Simulation summary

r²SCAN shifted to the HSE06 gap run on KO₅PuV (C2/c, #15) finished: refractive index at long wavelengths = 2.00, electronic permittivity = 3.98, refractive index at 589 nm = 2.08, birefringence at long wavelengths = 0.253, birefringence at 589 nm = 0.346, onset of direct absorption at 1 per μm = 3.08 eV
r²SCAN shifted to the HSE06 gap run on K₂O₁₂PtTe₃ (R-3m, #166) finished: refractive index at long wavelengths = 1.97, electronic permittivity = 3.87, refractive index at 589 nm = 2.03, birefringence at long wavelengths = 0.040, birefringence at 589 nm = 0.055, Abbe number = 20
r²SCAN+U shifted to the HSE06 gap run on Co₃FeLa₄O₁₂ (P-1, #2) finished: refractive index at long wavelengths = 2.39, electronic permittivity = 5.73, refractive index at 589 nm = 2.54, birefringence at long wavelengths = 0.102, birefringence at 589 nm = 0.138, onset of direct absorption at 1 per μm = 2.80 eV
r²SCAN shifted to the HSE06 gap run on AgCd₃PS₆ (Cc, #9) finished: refractive index at long wavelengths = 2.33, electronic permittivity = 5.42, refractive index at 589 nm = 2.45, birefringence at long wavelengths = 0.010, birefringence at 589 nm = 0.019, onset of direct absorption at 1 per μm = 2.73 eV